At the MS1 level, hexagonal CeLi2Zn3 (P6/mmm, hexagonal) shows a density of electronic states g(E) within roughly 0.2 eV on either side of the Fermi level of 0.665 states/eV per atom, a spin polarization near the Fermi level of 20.63 % and a max. atomic spin moment ms of 0.889 μB.
According to rVV10, monoclinic C2H6Ca (P2_1/c, monoclinic) has a heat of formation of -0.25 eV/atom.
According to r2SCAN+D3(BJ), montroydite (HgO) (Pnma) (-0.8% biaxial strain in the (010) plane) (remark: doubtful) has a hole effective mass mh* harmonically averaged over directions of 1.206 mₑ.
According to TPSS, trigonal CoNiV2P4 (P-3m1, trigonal) has a density of electronic states g(E) within roughly 0.2 eV on either side of the Fermi level of 0.531 states/eV per atom.
At the HSE level, rhombohedral BaAl2ZrO6 (R32, rhombohedral) shows a computed bandgap of 4.60 eV.
At the GGA-PBEsol level, tetragonal Fe2WCSn (P4/mmm, tetragonal) (remark: without LO-TO splitting) shows a highest optical phonon frequency at Γ of 689 cm^-1.
At the GGA-PBEsol level, orthorhombic MnPtCo3Ni3 (Amm2, orthorhombic) (+1.5% isotropic strain within the (010) plane) shows a cell length a of 3.641 Å, a unit-cell parameter b of 6.885 Å, a length of lattice vector c of 7.311 Å, a crystallographic density Dx of 10.93 g/cm³, an average nearest-neighbour interatomic distance of 2.478 Å and a shortest Mn–neighbor distance in the first coordination shell of 2.474 Å.
At the r²SCAN level, triclinic MgZnS2 (P1, triclinic) (P1 atomic arrangement) shows a computed bandgap of 3.21 eV.